compound & symmetry & theory & result \\
\hline
YPdAuIn & F-43m & DFT (r2SCAN) & ω$_p$ 6.05 eV; v$_F$,rms 7.75 ×10⁵ m/s; electrical resistivity times electron MFP 10.8 ×10⁻¹⁶ Ω m² \\
Ni$_6$GaGe & P4/mmm & DFT (r2SCAN) & ω$_p$ 2.60 eV; v$_F$,rms 2.07 ×10⁵ m/s; electrical resistivity times electron MFP 18.2 ×10⁻¹⁶ Ω m²; ħω_p,min 2.50 eV; maximum plasma frequency 2.65 eV; figure of merit ρλ along the optimal transport axis 17.7 ×10⁻¹⁶ Ω m² \\
Ho$_2$Mo$_3$Si$_4$ & P2$_1$/c & DFT (r2SCAN) & ω$_p$ 1.48 eV; v$_F$,rms 2.20 ×10⁵ m/s; electrical resistivity times electron MFP 55.1 ×10⁻¹⁶ Ω m²; ħω_p,min 1.36 eV; maximum plasma frequency 1.59 eV; figure of merit ρλ along the optimal transport axis 48.6 ×10⁻¹⁶ Ω m² \\
V5ZnAl4 & P4/mmm & DFT (r2SCAN) & ω$_p$ 2.69 eV; v$_F$,rms 2.28 ×10⁵ m/s; electrical resistivity times electron MFP 19.4 ×10⁻¹⁶ Ω m²; ħω_p,min 2.66 eV; maximum plasma frequency 2.76 eV; figure of merit ρλ along the optimal transport axis 19.2 ×10⁻¹⁶ Ω m² \\
Ti$_3$Fe$_5$P$_4$ & Pm & DFT (r2SCAN) & ω$_p$ 1.30 eV; v$_F$,rms 1.37 ×10⁵ m/s; electrical resistivity times electron MFP 42.7 ×10⁻¹⁶ Ω m²; ħω_p,min 0.88 eV; maximum plasma frequency 1.63 eV; figure of merit ρλ along the optimal transport axis 29.7 ×10⁻¹⁶ Ω m² \\
K$_4$PaPu$_3$S$_8$ & R$\bar{3}$m & r²SCAN+rVV10 & ω$_p$ 0.28 eV; v$_F$,rms 0.29 ×10⁵ m/s; electrical resistivity times electron MFP 247 ×10⁻¹⁶ Ω m²; ħω_p,min 0.25 eV; maximum plasma frequency 0.30 eV; figure of merit ρλ along the optimal transport axis 220 ×10⁻¹⁶ Ω m² \\
Pr$_4$Mn$_2$As$_5$ & P$\bar{3}$m1 & DFT (r2SCAN) & ω$_p$ 2.09 eV; v$_F$,rms 3.99 ×10⁵ m/s; electrical resistivity times electron MFP 46.0 ×10⁻¹⁶ Ω m²; ħω_p,min 1.25 eV; maximum plasma frequency 2.40 eV; figure of merit ρλ along the optimal transport axis 35.6 ×10⁻¹⁶ Ω m² \\
Ba$_5$Ga$_2$Al$_3$Pb & P$\bar{6}$m2 & DFT (r2SCAN) & ω$_p$ 2.19 eV; v$_F$,rms 5.14 ×10⁵ m/s; electrical resistivity times electron MFP 57.4 ×10⁻¹⁶ Ω m²; ħω_p,min 1.72 eV; maximum plasma frequency 2.39 eV; figure of merit ρλ along the optimal transport axis 50.6 ×10⁻¹⁶ Ω m² \\
Fe$_2$RhAu & P4/mmm & DFT (r2SCAN) & ω$_p$ 6.06 eV; v$_F$,rms 5.69 ×10⁵ m/s; electrical resistivity times electron MFP 9.20 ×10⁻¹⁶ Ω m²; ħω_p,min 5.94 eV; maximum plasma frequency 6.30 eV; figure of merit ρλ along the optimal transport axis 8.91 ×10⁻¹⁶ Ω m² \\
Zr$_2$IrPt & Pmc2$_1$ & DFT (r2SCAN) & ω$_p$ 3.36 eV; v$_F$,rms 3.26 ×10⁵ m/s; electrical resistivity times electron MFP 15.3 ×10⁻¹⁶ Ω m²; ħω_p,min 3.01 eV; maximum plasma frequency 3.60 eV; figure of merit ρλ along the optimal transport axis 13.4 ×10⁻¹⁶ Ω m² \\
HfZr$_3$Zn$_2$ & P4/mmm & DFT (r2SCAN) & ω$_p$ 3.29 eV; v$_F$,rms 3.28 ×10⁵ m/s; electrical resistivity times electron MFP 16.2 ×10⁻¹⁶ Ω m²; ħω_p,min 1.76 eV; maximum plasma frequency 3.83 eV; figure of merit ρλ along the optimal transport axis 12.4 ×10⁻¹⁶ Ω m² \\
MoNi$_2$Rh & Pmmn & DFT (r2SCAN) & ω$_p$ 3.60 eV; v$_F$,rms 2.60 ×10⁵ m/s; electrical resistivity times electron MFP 11.5 ×10⁻¹⁶ Ω m²; ħω_p,min 2.78 eV; maximum plasma frequency 4.46 eV; figure of merit ρλ along the optimal transport axis 8.02 ×10⁻¹⁶ Ω m² \\
YV2Si2 & I4/mmm & DFT (r2SCAN) & ω$_p$ 3.04 eV; v$_F$,rms 3.95 ×10⁵ m/s; electrical resistivity times electron MFP 21.6 ×10⁻¹⁶ Ω m²; ħω_p,min 1.40 eV; maximum plasma frequency 3.58 eV; figure of merit ρλ along the optimal transport axis 15.8 ×10⁻¹⁶ Ω m² \\
YbGa$_4$Ge$_2$ & I4cm & DFT (r2SCAN) & ω$_p$ 4.22 eV; v$_F$,rms 6.00 ×10⁵ m/s; electrical resistivity times electron MFP 18.3 ×10⁻¹⁶ Ω m²; ħω_p,min 2.46 eV; maximum plasma frequency 4.87 eV; figure of merit ρλ along the optimal transport axis 14.1 ×10⁻¹⁶ Ω m² \\
TeSe & Fm$\bar{3}$m & r²SCAN+rVV10 & ω$_p$ 11.47 eV; v$_F$,rms 16.1 ×10⁵ m/s; electrical resistivity times electron MFP 6.05 ×10⁻¹⁶ Ω m² \\
CaRh$_6$P$_4$ & P$\bar{6}$m2 & DFT (r2SCAN) & ω$_p$ 2.90 eV; v$_F$,rms 3.06 ×10⁵ m/s; electrical resistivity times electron MFP 18.8 ×10⁻¹⁶ Ω m²; ħω_p,min 2.87 eV; maximum plasma frequency 2.92 eV; figure of merit ρλ along the optimal transport axis 18.7 ×10⁻¹⁶ Ω m² \\